First-principles data

DFT (r2SCAN) gives hexagonal ThFeCo4 in P-6m2 a max. atomic moment of 2.78 μB, a magnetization of 1.12 T, a magnitude of the spin polarisation P at the Fermi energy of 79 % and an energy gain of the FM state over the most stable alternative spin configuration of 35 meV per magnetic atom.

DFT (r2SCAN) gives AlF3 in P6322 a shear modulus G of 83 GPa and an E-modulus of 196 GPa.

DFT (r2SCAN) gives TiAg4 in I4/m a max. atomic moment of 1.01 μB, a magnetization of 0.00 T, a magnitude of the spin polarisation P at the Fermi energy of 0.00 % and an energy gain of the FM state over the most stable alternative spin configuration of -65 meV per magnetic atom.

DFT (r2SCAN) predicts that rhombohedral Tc2O3 in R-3c (remark: the magnetic order is undecided) has a max. atomic moment of 0.16 μB, a magnetization of 0.00 T, a magnitude of the spin polarisation P at the Fermi energy of 0.00 % and an energy gain of the FM state over the most stable alternative spin configuration of -0.9 meV per magnetic atom.

DFT (r2SCAN) predicts that orthorhombic ScZn4Ge2 in Pnma has a formation energy from the elements of -0.20 eV/atom.

DFT (r2SCAN) predicts that AuScGeO5 in P-1 has a volumetric mass density of 6.24 g/cm3, a signed distance to the hull of all other phases (positive above) of 43 meV/atom and a cohesive energy of the solid of 5.10 eV/atom.

r²SCAN+rVV10 gives tetragonal HoMnPS in P4/nmm an average volume per atom of 21.2 Å³ per atom.

r²SCAN+U predicts that monoclinic MnSiO3 in P2_1/c has a formation energy from the elements of -2.71 eV/atom. As measured, MnSiO3 (rhodonite, P-1) has a formation enthalpy of -1318 kJ/mol, or -2.7322 eV/atom (298 K).